compound	symmetry	system	method	remark	result
triclinic ordered BaZn$_{0.75}$Hg$_{0.25}$As	P1	-	r²SCAN	-	formation energy -0.91 eV/atom
monoclinic SrNbF$_7$ (strontium niobium fluoride)	P2$_1$/m	-	r²SCAN	-	calculated band gap 5.35 eV
Rb2K2OBr2	I4/mmm	-	PBEsol	-	formation energy -1.54 eV/atom
cubic V-Mo-Ru compound V$_2$MoRu	Fm$\bar{3}$m	-	SG4	-	density of states within about 0.2 eV of the Fermi level 0.478 states/eV per atom
B2 RhAl	Pm-3m	+2% biaxial strain in the (111) plane, other dimensions held	r²SCAN	-	density of states within about 0.2 eV of the Fermi level 0.293 states/eV per atom; mean Fermi velocity 5.459 10⁵ m/s; energy relative to the unstrained cell 15.77 meV/atom; mean in-plane stress, positive in tension 9.076 GPa
rhombohedral Ag$_6$As$_2$O$_6$SeS	R3	-	r²SCAN	-	lowest optical phonon at the zone centre (negative if imaginary) 28.80 cm⁻¹
LaScIn2O6	R-3	-1.6% uniaxial strain along [11-20]	r²SCAN	-	mean transverse strain 0.488 %
orthorhombic Hf$_2$Nb$_2$CN$_2$	Imm2	-	r²SCAN	without LO-TO splitting	highest zone-center phonon frequency 619 cm-1
C15 NbCr2	Fd-3m	-	rVV10	-	lowest optical phonon at the zone centre (negative if imaginary) 189.9 cm⁻¹
LaGaAl3	Fmm2	-	PBEsol+U	-	density of states within about 0.4 eV of the Fermi level 0.465 states/eV per atom
InAl2SbAs2	Cm	-	HISS	-	calculated band gap 1.87 eV
Ta4Mo	R-3m	-	MACE-MPA-0 (machine-learned potential)	-	bulk modulus 224 GPa
Li4SrSb2	R-3m	+3% shear strain between [1-100] and [0001]	HSE06	-	calculated smallest direct gap 2.046 eV; energy relative to the unstrained cell 1.312 meV/atom; shear stress 0.604 GPa
rhombohedral MnHfO$_3$ (manganese hafnium oxide)	R$\bar{3}$	-	HSE06	-	net magnetic moment 0.00 μB/atom
tetragonal RbLiMgSe$_2$ (rubidium lithium magnesium selenide)	I$\bar{4}$m2	-	TM	-	volume 25.3 Å³/atom
triclinic ordered K$_{1.5}$Rb$_{0.5}$Sn$_{0.5}$Ge$_{0.5}$As$_2$	P1	-	PBEsol	-	bulk modulus 21 GPa
tetragonal Mn-Fe-Zn compound MnFeZn$_4$	P4/mmm	+0.8% uniaxial strain along [100]	vdW-DF	-	net magnetic moment 0.89 μB/atom
L12-ordered AgCu$_3$	-	-	HSE06	-	formation energy 0.06 eV/atom
tetragonal Nb$_3$HfCN$_3$	P4mm	-	r²SCAN	-	formation energy -1.20 eV/atom
orthorhombic V$_2$W$_2$CN$_3$	Pmm2	-	HSE03	-	density of states within about 0.2 eV of the Fermi level 0.240 states/eV per atom
trigonal Fe$_2$Si (iron silicide)	P$\bar{3}$m1	+1% biaxial strain in the (0001) plane, other dimensions held	HISS	doubtful	energy relative to the unstrained cell 3.004 meV/atom; mean in-plane stress, positive in tension 3.885 GPa
tetragonal Ru-Ni-Al compound Ru$_2$NiAl$_3$	P4/mmm	-	HSE12	-	density of states within about 0.2 eV of the Fermi level 0.217 states/eV per atom
tetragonal SrAg$_2$Si$_2$ (strontium silver silicide)	I4/mmm	-	r²SCAN	-	formation energy -0.31 eV/atom
monoclinic MgLa$_2$TiO$_6$ (magnesium lanthanum titanium oxide)	C2/m	+2.4% uniaxial strain along [001], other dimensions held	PBEsol	-	calculated band gap 3.14 eV